{"formula": "Aurivillius-phase SrBi2Ta2O9", "sg": "Cmc21", "case": "B on Ta's site, with the pure elements as reservoirs", "xc": "r2SCAN with HSE06 band edges", "remark": "not checked against measurements", "defect formation enthalpy with the Fermi energy at midgap [eV]": 5.95, "most stable charge state with the Fermi level at midgap [e]": -2}
{"formula": "gaseous Hf(NMe2)2(SMe)", "case": "name: bis(dimethylamido)(methanethiolato)hafnium", "xc": "ωB97M-V//ωB97X-D3(BJ)", "remark": "not checked against measurements", "adiabatic EA [eV]": 0.30}
{"formula": "amorphous InGaZnO₄ surface with 6.9 OH groups per nm²", "case": "band of the O-H stretch of weakly hydrogen-bonded OH bonded to Ga (one mode per cell) at the reacting site before the step O-H* + HfCl4 → O-HfCl3* + HCl, slab model with a cell area of 1.2 nm²", "xc": "DFT-PBEsol", "remark": "not checked against measurements; one small patch, and a learned potential made the glass", "IR intensity per cell from the dynamic dipole normal to the surface [km/mol]": 0.0}
{"formula": "amorphous In-Ga-O with In:Ga = 1:2", "case": "In atom (bonded to 5 O; 3.99 Å from the defect) at interstitial H (charge -1; as a hydroxyl; nearest metals Ga at 2.4 Å, Ga at 2.5 Å, Ga at 2.5 Å, In at 2.9 Å and Ga at 3.2 Å)", "xc": "DFT-r2SCAN", "remark": "such values missed their lab check, which had only other elements; a learned potential made the glass; metals trap two of the electrons, and in HSE06 such forms are almost never as stable as charge +1", "¹¹⁵In C_Q [MHz]": -326, "quadrupole asymmetry parameter η": 0.51}
{"formula": "titanium disilicide", "sg": "Cmcm", "case": "Nᵢ diffusion", "xc": "RPBE on rescaled r2SCAN geometries", "remark": "not checked against measurements; an unconverged hop may be higher", "migration energy for three-dimensional diffusion excluding zero-point energy [eV]": 1.35, "3D diffusion barrier with r2SCAN zero-point correction [eV]": 1.32}
{"formula": "InAlP₂", "sg": "P4̄m2", "case": "Asᵢ defect", "xc": "DFT-HSE06", "remark": "a lower state may be missing; a further charge may be stable; this method missed its lab check", "lowest stable charge state [e]": -1}
{"formula": "amorphous phase of In-Ga-Zn-O with 5:1:6 cation stoichiometry", "case": "Zn atom (bonded to 4 O; 3.21 Å from the defect) at interstitial H (charge -1; as a hydroxyl; nearest metals Zn at 2.6 Å, In at 2.7 Å, Ga at 2.8 Å, Zn at 2.8 Å and In at 2.8 Å)", "xc": "HSE06 on r2SCAN geometries", "remark": "such values missed their lab check; a learned potential made the glass; it may ionize in a larger cell; metals trap two of the electrons, and in HSE06 such forms are almost never as stable as charge +1", "electric quadrupole interaction constant C_Q(⁶⁷Zn) [MHz]": 25.0}
{"formula": "amorphous-phase Al₃O₃N", "case": "one Ne atom, at one cell's bottleneck, in a ring of 6 Al, 3 N and 3 O atoms, centred 1.12 Å from the nearest atom of the undisturbed glass, closest contact Ne to Al 2.12 Å", "xc": "r2SCAN+rVV10", "remark": "not checked against measurements; a learned potential made the glass; bonds of the glass change; the top is approximate, as no saddle converged", "overall permeation barrier along the optimal minimum-energy path (MEP) through the glass, referenced to the isolated gas species [eV]": 3.47, "Ea for diffusion (highest transition state on the easiest route through the glass vs. the most stable site) [eV]": 2.92, "ZPVE contribution to the permeation energy barrier [eV]": 0.05}
{"formula": "HfO2", "case": "recoiling Hf atom, monoclinic baddeleyite structure, axes a < b < c, β = 99°, bonded to 7 O, 192-atom cell at 0 K, kicked along [-0.6 -0.44 1], 25° from pointing at a bonded neighbour, on a line that passes 0.9 Å from the O atom 2.0 Å ahead, one trajectory after a recoil of 17.2 eV", "xc": "r2SCAN molecular dynamics", "remark": "may be off, as a trajectory didn't conserve energy well", "time of maximum potential energy [fs]": 109.8, "PKA displacement at the potential energy maximum [Å]": 1.38, "d_min(Hf–Hf) reached in the cell [Å]": 2.43, "d_min(Hf–O) reached in the cell [Å]": 1.75, "d_min(O–O) reached in the cell [Å]": 2.14}
{"formula": "the gas-phase ligand exchange IrCl(CO)3 + SiH(CH3)3 → IrH(CO)3 + SiCl(CH3)3", "xc": "r2SCAN-D4//ωB97X-D3(BJ)", "remark": "not checked against measurements", "ΔH_rxn at 298 K [kJ/mol]": -47.4}
{"formula": "NH₂/H-terminated Si(100)-(2×1) (one of each per dimer, all NH₂ on the same side of the dimer row)", "case": "reaction N-H* + SiH2(NEt2)2 → N-SiH2(NEt2)* + HNEt2 (first ligand exchange), computational cell spanning 1.18 nm^2", "xc": "r2SCAN+rVV10", "remark": "this method missed its lab check on barriers; a higher saddle may lie on the way; crowded by its periodic images; the by-product is still bonded", "reverse barrier height measured from the adsorbed product state [eV]": 0.44}
{"formula": "the reaction Cu(hfac)(cod)* → Cu(cyclo[CH2CH2CHCHCH2CHCHCH])(hfac)* + H* on Al-terminated θ-CuAl2(001) precovered with 1.6 CH3CH(CH2)CH3 per nm²", "case": "1.83 nm² cell, cod: 1,5-cyclooctadiene, hfac: hexafluoroacetylacetonate", "xc": "harmonic transition-state theory on rev-vdW-DF2", "remark": "this method missed its lab check on clean surfaces' barriers; the surface itself rearranges; an adsorbed state may be short-lived; it may split as it lands; the layer has a lower arrangement that the search missed; may be too fast, as any rise to the separated fragments isn't counted", "log10 of the forward rate constant in s⁻¹ at 200 °C": -0.4, "log10 of the forward rate constant in s⁻¹ at 300 °C": 2.0, "log10 of the forward rate constant in s⁻¹ at 400 °C": 3.7}